- ClF3 adsorbed on amorphous SiO2 with 4.1 Si-CH3 per nm², coverage 0.69 per nm², intact: r²SCAN+rVV10 (remark: one small patch, and a learned potential made the glass; at best metastable, as a reacted form is lower in r2SCAN+rVV10) shortest nonbonded distance from adsorbate Cl to surface O 2.65 Å, largest change in Cl-F bond length on adsorption 0.025 Å
- adsorbed SiCl4 on a bare α-MoO3 (010) surface, non-dissociative adsorption, θ = 0.77 nm⁻²: r²SCAN+rVV10 shortest nonbonded distance from adsorbate Cl to surface O 3.25 Å, largest change in Si-Cl bond length on adsorption 0.005 Å